Simulation summary

| compound | case | functional | remark | IAO partial charge on P in the ground state [e] |
|---|---|---|---|---|
| pseudomorphic GaP layer on the Si(001) substrate | P atom (bonded to 4 Ga at 2.36 to 2.37 Å; 6.8 Å into the GaP from the interface) in a stack | HSE | one small model of the interface | -0.14 |
| HfO<sub>2</sub>/SiO<sub>2</sub>/Si<sub>0.75</sub>Ge<sub>0.25</sub>(001) (channel strained to Si) | added P atom (bonded to 1 O at 1.66 Å, 1 Si at 2.29 Å and 1 Ge at 2.33 Å; 0.5 Å into the Si0.75Ge0.25 from the Si0.75Ge0.25/SiO2 interface at the channel's upper face) at a Si dangling bond (backed by one Ge, one O and one Si) with P in place of the Si (charge 0; 0.5 Å into the Si0.75Ge0.25 from the Si0.75Ge0.25/SiO2 interface at the channel's upper face) in a stack | HSE | one small model of the interface; the alloy is an ordered stand-in | 0.37 |
| HfO<sub>2</sub>/Si(001) stack | added P atom (bonded to 3 Si at 2.29 to 2.35 Å; 0.5 Å into the Si from the interface) at a Si dangling bond (backed by three Si) with P in place of the Si (charge 0; 0.5 Å into the Si from the interface) in a stack | HSE | one small model of the interface | -0.29 |